Relaxed structures from a DFT study of a free-standing (101) film of 4 cation layers cut from polar orthorhombic (Pca21) Hf0.5Zr0.5O2; polar axis c, Hf and Zr in alternate planes, bare

They can include metastable forms, forms that only their symmetry keeps from distorting, and reference structures, such as a clean host or a free molecule. Many lattices were held, and may come from another functional. Learned potentials proposed many of the starting structures, and made any amorphous part.

A film (4 Hf, 16 O and 4 Zr atoms), relaxed in r2SCAN+rVV10:
24
Lattice="5.0387 0 0 0 7.3042 0 0 0 19.6" pbc="T T F"
O 0.41 2.032 7.043
O 2.778 2.021 6.986
O 0.419 5.721 7.021
O 2.8 5.736 6.978
Zr 1.675 3.894 7.342
Hf 1.678 0.214 7.367
Zr 4.135 2.04 8.523
Hf 4.152 5.714 8.521
O 3.076 3.898 8.749
O 3.046 0.206 8.811
O 0.446 0.199 8.936
O 0.472 3.907 8.936
O 4.548 2.08 10.664
O 4.518 5.677 10.663
O 1.948 2.074 10.785
O 1.914 5.685 10.85
Zr 0.853 0.239 11.077
Hf 0.837 3.869 11.078
Hf 3.311 2.066 12.231
Zr 3.314 5.689 12.257
O 4.575 0.246 12.555
O 2.207 0.26 12.614
O 2.186 3.846 12.622
O 4.567 3.863 12.576
